According to r2SCAN+rVV10, MgAl2Se4 [R-3m] has a minimum optical phonon frequency at q = 0 of 42 cm⁻¹ and a max. Gamma-point phonon frequency (incl. LO/TO splitting) of 481 cm⁻¹.
At the r2SCAN+D4 level, matlockite-type LaOCl shows a minimum optical phonon frequency at q = 0 of 118 cm⁻¹, a max. Gamma-point phonon frequency (incl. LO/TO splitting) of 539 cm⁻¹ and a smallest principal static dielectric constant of 10.81.
At the r2SCAN+rVV10 level, AlLi2Cl5 [P-1] shows a minimum optical phonon frequency at q = 0 of 54 cm⁻¹ and a max. Gamma-point phonon frequency (incl. LO/TO splitting) of 528 cm⁻¹.
According to r2SCAN+rVV10, Be6Li6K8GeF30 [P3] has a minimum optical phonon frequency at q = 0 of -23 cm⁻¹ and a max. Gamma-point phonon frequency (incl. LO/TO splitting) of 897 cm⁻¹.
At the r2SCAN+rVV10 level, ZnCs4Ge3Cl12 [R3m] shows a minimum optical phonon frequency at q = 0 of 14 cm⁻¹, a max. Gamma-point phonon frequency (incl. LO/TO splitting) of 308 cm⁻¹ and an average polar-mode frequency ⟨ω⟩ of 16 cm⁻¹.
According to r²SCAN, C49-TiSi2 has a minimum optical phonon frequency at q = 0 of 199 cm⁻¹ and a highest zone-centre vibrational wavenumber excluding the longitudinal-optical (LO) shift of 474 cm⁻¹.
According to r2SCAN+rVV10, RbPb3O3F3 [R3] has a minimum optical phonon frequency at q = 0 of 51 cm⁻¹, a max. Gamma-point phonon frequency (incl. LO/TO splitting) of 548 cm⁻¹ and an average polar-mode frequency ⟨ω⟩ of 72 cm⁻¹.
According to r2SCAN+rVV10, AlHgS2 [P-1] has a minimum optical phonon frequency at q = 0 of 24 cm⁻¹ and a max. Gamma-point phonon frequency (incl. LO/TO splitting) of 510 cm⁻¹.
According to r2SCAN+rVV10, HfNF [Pmmn] has a minimum optical phonon frequency at q = 0 of 76 cm⁻¹, a max. Gamma-point phonon frequency (incl. LO/TO splitting) of 781 cm⁻¹ and a smallest principal static dielectric constant of 6.87.
At the r2SCAN+rVV10 level, LiSiF5 [C2/c] shows a minimum optical phonon frequency at q = 0 of 25 cm⁻¹ and a max. Gamma-point phonon frequency (incl. LO/TO splitting) of 960 cm⁻¹.
At the r2SCAN+rVV10 level, grumiplucite (Bi2HgS4) [C2/m] shows a minimum optical phonon frequency at q = 0 of 17 cm⁻¹ and a max. Gamma-point phonon frequency (incl. LO/TO splitting) of 353 cm⁻¹.
At the r2SCAN+rVV10 level, Bi2AgS3Cl [P2_1/m] shows a minimum optical phonon frequency at q = 0 of 27 cm⁻¹ and a max. Gamma-point phonon frequency (incl. LO/TO splitting) of 305 cm⁻¹.